First-principles data

r2SCAN+rVV10 predicts that an anti-aligned HfSe2 bilayer in the AbC AcB registry (sites lettered from the bottom, anions in capitals, doped by two symmetric gates, carriers at 300 K, atoms held fixed) (remark: not checked against measurements) has a share of the carriers on layer 1 from the bottom with 0.3×10¹³ electrons per cm² of 0.22, a share of the carriers on layer 2 from the bottom with 0.3×10¹³ electrons per cm² of 0.78, a share of the carriers on layer 1 from the bottom with 1×10¹³ electrons per cm² of 0.34, a share of the carriers on layer 2 from the bottom with 1×10¹³ electrons per cm² of 0.66, a share of the carriers on layer 1 from the bottom with 3×10¹³ electrons per cm² of 0.43 and a share of the carriers on layer 2 from the bottom with 3×10¹³ electrons per cm² of 0.57.
r2SCAN ΔSCF on r2SCAN+rVV10 geometries gives a surface Hf atom (bonded to 6 O, and to F of the adsorbate; 1.1 Å below the adsorbate-free surface's top heavy atom) beside intact adsorbed CF4 on bare monoclinic HfO2(-111) (coverage 0.76 per nm²) (remark: its lab check passed, but had no case like this; its calibration, in a metal, may not carry over; less sure for a transition metal in a compound) a core-level Hf 4f7/2 binding energy (from the vacuum level of the adsorbate-free surface, calibrated to one measured line) of 21.86 eV.
r2SCAN+rVV10 predicts that the band of the scissor of NH2 bonded to two Ru (one mode per cell) at the reacting site after the step NH3 → NH2* + H* (NH3 dissociates at a bond to H) on clean Ru(0001) (1.0 nm² cell) (remark: such values missed their lab check in r2SCAN+rVV10; the product may have lower forms) has a harmonic wavenumber of 1551 cm-1 and a harmonic wavenumber with D in place of H of 1142 cm-1.
rev-vdW-DF2 gives atomic I adsorbed on Al/Ni-terminated NiAl(110) a zero-point energy change on adsorption of 0.01 eV, a net Bader charge on the adsorbate of -0.39 e, a work function change on adsorption (one adsorbate per 0.94 nm²) of -0.20 eV and a highest harmonic wavenumber of the adsorbate of 103 cm-1.